DFT results

| Formula | Space group | Method | Average volume per atom [Å^3/atom] |
|---|---|---|---|
| Cr8B3C | C2 | GGA-PBEsol | 9 |
| tetragonal Y2Co2Ga | P4/mbm | GGA-PBEsol | 18 |
| monoclinic ordered Ru2Si0.75Ge0.25 | Pm | r²SCAN | 13 |
| rhombohedral TiCu3Ni2 | R3m | SevenNet-l3i5 (machine-learned potential) | 12 |